DFT results

Within r²SCAN+rVV10, a ferroelectric Pca2_1 Hf0.5Zr0.5O2(001) film sandwiched between V(110) electrodes under short-circuit conditions (8 cation planes thick, ordered alloy, bcc V strained to fit the film, abrupt single-domain model, polarization counted from cubic fluorite, polarized from bottom to top, with one O moved from the film's outermost layer into the electrode at the top interface, one per 79 Å², neutral cell) (remark: not checked against measurements) is found to have an electron donation from the defect to the bottom electrode (BE) atoms by Bader partitioning of -0.24, an electrons transferred from defect to top-electrode atoms (Bader) of -0.32, a Bader charge, displaced O atom of -1.39 e and a penetration of the moved O beyond the electrode's first metal layer of 2.04 angstrom.